DFT results

Within BEEF-vdW, PdNi4 (C2/m, no. 12) is found to have a DOS near E_F (about ±0.2 eV) of 1.630 states/eV per atom, a spin polarisation near the Fermi level of -81.39 % and a largest on-site spin moment of 0.683 Bohr magnetons.
Within MS2, LiGa6Al (P4/mmm, no. 123) (at 10 gigapascals) is found to have a DOS near E_F (about ±0.2 eV) of 0.316 states/eV per atom.
Within r²SCAN, Fe7Ni3 (C2/m) (+1% uniaxial strain along [001]) is found to have a DOS near E_F (about ±0.2 eV) of 0.739 states/eV per atom, a spin polarisation near the Fermi level of -66.47 % and a largest on-site spin moment of 2.802 Bohr magnetons.
Within LAK, HfZrCoSi2 (C2/m, no. 12) is found to have a DOS near E_F (about ±0.2 eV) of 0.621 states/eV per atom.
FeCo7 (Fm-3m, no. 225) ((001) in-plane biaxial strain of -2%) was studied in GGA-PBEsol, where its DOS near E_F (about ±0.2 eV) equals 1.085 states/eV per atom, its spin polarisation near the Fermi level equals -63.47 %, its largest on-site spin moment equals 2.454 Bohr magnetons, its MAE per atom (> 0 for easy axis) equals 0.001 meV/atom, its E_MCA/V (easy axis positive) equals 0.021 MJ/m³ and its μ_orb of the most magnetic element equals 0.047 Bohr magnetons.
Within GGA-PBEsol, FeCo2Ni (I-4m2, no. 119) is found to have a DOS near E_F (about ±0.2 eV) of 0.841 states/eV per atom, an average Fermi velocity of 3.225 10⁵ m/s, a spin polarisation near the Fermi level of -55.93 %, a largest on-site spin moment of 2.552 Bohr magnetons, a MAE per atom (> 0 for easy axis) of 0.035 meV/atom and an E_MCA/V (easy axis positive) of 0.531 MJ/m³.
B2 TiCo (Pm-3m, no. 221) was studied in GGA-PBEsol, where its DOS near E_F (about ±0.2 eV) equals 1.181 states/eV per atom, its average Fermi velocity equals 3.217 10⁵ m/s, its spin polarisation near the Fermi level equals 7.10 % and its largest on-site spin moment equals 0.693 Bohr magnetons.
Within SCAN, ZrNi2Cd3 (P6/mmm, no. 191) is found to have a DOS near E_F (about ±0.2 eV) of 0.759 states/eV per atom.
Rh5Zn4Al (P4/mmm) was studied in HSE, where its DOS near E_F (about ±0.2 eV) equals 0.300 states/eV per atom.
CrMoFe2As4 (Pm) was studied in LDA, where its DOS near E_F (about ±0.2 eV) equals 0.758 states/eV per atom, its spin polarisation near the Fermi level equals -39.55 % and its largest on-site spin moment equals 2.205 Bohr magnetons.
MnCoTiSi2 (I-4m2, no. 119) was studied in HSE12s, where its DOS near E_F (about ±0.2 eV) equals 0.220 states/eV per atom, its spin polarisation near the Fermi level equals 18.87 % and its largest on-site spin moment equals 3.609 Bohr magnetons.
Within HSE, CaLa2Zn6 (P6/mmm) is found to have a DOS near E_F (about ±0.2 eV) of 0.499 states/eV per atom.
Within mBEEF, SnS (P63/mmc, no. 194) is found to have a DOS near E_F (about ±0.2 eV) of 0.096 states/eV per atom and an energy relative to the Imm2 phase of 120.8 meV/atom.
W2MoCo3 (Pmm2, no. 25) (at 6 gigapascals) was studied in LDA, where its DOS near E_F (about ±0.2 eV) equals 1.123 states/eV per atom.
Within GGA-PBEsol, Pd5ZnBi (P4/mmm, no. 123) (+3% (001) biaxial strain, out-of-plane dimension fixed) (remark: doubtful) is found to have a DOS near E_F (about ±0.2 eV) of 0.631 states/eV per atom.
Within LAK, MgZr3N4 (I4/mmm, no. 139) is found to have a DOS near E_F (about ±0.2 eV) of 0.216 states/eV per atom.